Calculated properties

## Sc3P (Pnma), substitutional Hf on the Sc site (Hf_Sc) (3-fold site), 1 out of 24
HSE06 results
density of states within about 0.4 eV of the Fermi energy: 0.542 states/eV per atom

## Ag2SrTe2(10-11) surface (P-3m1), 3.5 Å slab
r²SCAN results
E_vac − E_VBM: 4.27 eV

## HfTiMoCu (P4mm)
MACE-MPA-0 (machine-learned potential) results
formation enthalpy: -0.14 eV atom⁻¹

## CoHfSi3(100) surface (Cmmm), 3.8 Å slab
vdW-DF-cx results
density of states within about 0.2 eV of the Fermi energy: 0.845 states/eV per atom

## Pd3Ta, film, in (10-10) orientation,, t_film ≈ 14 Å, surface ∥ parent {10-10}_hex, Au replacing the outermost Pd
PBEsol results
density of states within about 0.2 eV of the Fermi energy: 0.627 states/eV per atom

## Ag2BeSiS4 (I-4), substitutional Ge on the Si site (Ge_Si), 1 out of 5
r²SCAN results
ΔE_sub: 1.04 eV

## TiNaS2, film, in (11-20) orientation,, t ≈ 10 Å, outermost Na atoms replaced with Li
PBEsol results
remark: doubtful
spin polarisation in the vicinity of the Fermi level: -10.05 %

## Zr2HfSiC4(11-20) surface (P3m1), 5.2 Å slab
r²SCAN results
conduction band minimum below the vacuum level: 2.83 eV